Simulation summary

According to DFT-HSE06, elpasolite cesium sodium indium chloride has a lowest zone-center optical phonon frequency (negative if imaginary) of 29.75 cm⁻¹.

At the DFT (LDA) level, NiGaP [F4̄3m, No. 216] shows a lowest zone-center optical phonon frequency (negative if imaginary) of 228.2 cm⁻¹.

According to MACE-MPA-0 (machine-learned potential), TiSiC₂ [P4̄m2, No. 115] (-1% axial strain in the [001] direction) has a lowest zone-center optical phonon frequency (negative if imaginary) of 122.0 cm⁻¹.

At the SevenNet-l3i5 (machine-learned potential) level, scandium oxysulphide [C2/c, No. 15] shows a lowest zone-center optical phonon frequency (negative if imaginary) of 139.1 cm⁻¹.